Simulation summary

Formula, Symmetry, Functional, Remark, La₄Bi₂AsTe–Y₄Bi₂AsTe mixing energy (P2/m endmembers as reference) [meV atom⁻¹]
LaY₃Bi₂AsTe, C2/m, HSEsol, doubtful: it includes the strain energy of another functional's geometry, 27.08